DFT results

## zinc-blende carborundum, substitutional Ti impurity at the Si site (Ti_Si), 1 × 10²⁰ neutral defects per cubic centimeter
HSE06 (partly with r2SCAN force constants) + T-matrix and Boltzmann transport results
remark: the same calculation in r2SCAN missed its lab check; may not be converged in the phonon mesh; from a small supercell, whose images affect the defect strongly
κph at T = 200 K: 442 W/(m·K)
κph at T = 400 K: 221 W/(m·K)
κph at T = 600 K: 152 W/(m·K)